- (110) β-cristobalite SiO$_2$ surface (I$\bar{4}$2d, no. 122), t$_{film}$ = 8.9 Å: revPBE+D3(BJ) (remark: doubtful: it includes the strain energy of another functional's geometry) specific surface energy 1.94 J/m^2 [experimental value: SiO2 (amorphous): mean surface energy = 0.26 J/m² (296 K, total surface energy (enthalpy), heat of solution)]
- CuAu-ordered GaAlAs2 (P-4m2), neutral Ga-on-As antisite, 32-atom cell: LDA average displacement of first-nearest-neighbor atoms away from the defect site 0.007 angstrom, largest displacement magnitude among host-lattice atoms 0.119 angstrom